First-principles data

## Ge(100) 2×1 with both atoms of every dimer bearing one Cl, and F in place of 1.6 Cl per nm², reaction Cl(surface) + HF(g) → F(surface) + HCl(g), 1.28 nm² cell
r2SCAN+rVV10 results
remark: this method missed its lab check on metals
coverage-averaged reaction energy, 0 → this coverage: 0.34 eV
mean energy of reaction for raising the coverage from 0.8 per nm² to this value: 0.34 eV

## Si(110), with one H on each top Si atom, after replacing 4.8 H per nm² by I, reaction H(surface) + 1/2 I2(g) → I(surface) + 1/2 H2(g), 1.25 nm² cell
rev-vdW-DF2//r2SCAN+rVV10 results
remark: r2SCAN+rVV10 missed its lab check on metals
coverage-averaged reaction energy, 0 → this coverage: -0.77 eV

## La2O3(0001) (hexagonal), starting from the bare surface, with 7.5 O per square nanometre exchanged for 2 F apiece, reaction O(surface) + F2(g) → 2 F(surface) + 1/2 O2(g), 1.20 nm² cell
r2SCAN+rVV10 results
remark: not checked against measurements; a rebuilt layer, which a real surface needn't reach
coverage-averaged reaction energy, 0 → this coverage: -6.60 eV

## initially clean Ru(10-10) after adsorption of 2.2 F atoms per nm², reaction F(g) → F(surface), 0.92 nm² cell
RPBE//r2SCAN+rVV10 results
remark: r2SCAN+rVV10 missed its lab check; not fully relaxed; r2SCAN+rVV10's magnetism here may be an artefact
coverage-averaged reaction energy, 0 → this coverage: -4.05 eV

## rearranged form of hydroxylated tetragonal SrTiO3(001), SrO-ended, with OH that bridge two Sr and lattice OH, after replacing 3.3 OH per nm² by Cl, reaction OH(surface) + HCl(g) → Cl(surface) + H2O(g), 1.21 nm² cell
RPBE//r2SCAN+rVV10 results
remark: not checked against measurements
coverage-averaged reaction energy, 0 → this coverage: -0.90 eV
mean energy of reaction for raising the coverage from 1.7 per nm² to this value: -0.79 eV

## GaN(0001) (initially 0.75 ML OH + 0.25 ML H2O filling the Ga top sites) with 8.6 Cl atoms per nm² in place of OH, reaction OH(surface) + HCl(g) → Cl(surface) + H2O(g), 1.05 nm² cell
HSE06//r2SCAN+rVV10 results
remark: not checked against measurements; a rebuilt layer, which a real surface needn't reach; the polar slab has an unscreened field; the starting surface has a lower form
coverage-averaged reaction energy, 0 → this coverage: -0.32 eV
mean energy of reaction for raising the coverage from 5.7 per nm² to this value: 0.18 eV

## CoSi2(111) with Si–Co–Si trilayer termination and 12.8 Cl atoms nm⁻² adsorbed on the initially clean surface, reaction Cl(g) → Cl(surface), 1.10 nm² cell
r2SCAN+rVV10 results
remark: not checked against measurements; a rebuilt layer, which a real surface needn't reach
coverage-averaged reaction energy, 0 → this coverage: -3.20 eV

## initially clean Au(100) after adsorption of 0.7 F atoms per nm², reaction F(g) → F(surface), 1.34 nm² cell
rev-vdW-DF2//r2SCAN+rVV10 results
remark: r2SCAN+rVV10 missed its lab check
coverage-averaged reaction energy, 0 → this coverage: -3.15 eV

## initially bare Rh(100), after adsorbing 7.0 Br per nm², reaction 1/2 Br2(g) → Br(surface), 1.15 nm² cell
rev-vdW-DF2//r2SCAN+rVV10 results
remark: r2SCAN+rVV10 missed its lab check; its electronic state is in doubt; r2SCAN+rVV10's magnetism here may be an artefact
coverage-averaged reaction energy, 0 → this coverage: -2.08 eV
mean energy of reaction for raising the coverage from 3.5 per nm² to this value: -1.74 eV

## HF-treated Al2O3(1-102) (alpha phase, bare before treatment, 4.1 molecules adsorbed per nm²), reaction HF(g) → HF(surface, split or whole), 1.22 nm² cell
(RPA+rSE)@PBEsol//r2SCAN+rVV10 results
remark: not checked against measurements
coverage-averaged reaction energy, 0 → this coverage: -2.23 eV

## 4H-SiC(000-1), with one H on each top C atom, after adsorbing 6.1 H per nm², reaction 1/2 H2(g) → H(surface), 0.98 nm² cell
RPA@PBEsol//r2SCAN+rVV10 results
remark: r2SCAN+rVV10 missed its lab check on metals; a rebuilt layer, which a real surface needn't reach; on the hexagonally stacked one of this polytype's two terraces
coverage-averaged reaction energy, 0 → this coverage: 0.13 eV